AM05 gives Li<sub>3</sub>In [Fm-3m, no. 225] (at 3 GPa) a wavenumber of the lowest-lying optical phonon at the Brillouin zone centre (negative if imaginary) of 241.8 cm⁻¹.

PET-OMat-S (machine-learned potential) gives Ir<sub>5</sub>Ni [P4/mmm, no. 123] a wavenumber of the lowest-lying optical phonon at the Brillouin zone centre (negative if imaginary) of 77.15 cm⁻¹.

SevenNet-l3i5 (machine-learned potential) gives SnGeSiO<sub>6</sub> [P312, no. 149] (-4.5% biaxial strain in the (0001) plane, other dimensions held) a wavenumber of the lowest-lying optical phonon at the Brillouin zone centre (negative if imaginary) of 225.2 cm⁻¹.

PET-OMat-S (machine-learned potential) predicts that MnCo [Pmma, no. 51] (+0.5% biaxial strain in the (001) plane) has a wavenumber of the lowest-lying optical phonon at the Brillouin zone centre (negative if imaginary) of 157.8 cm⁻¹.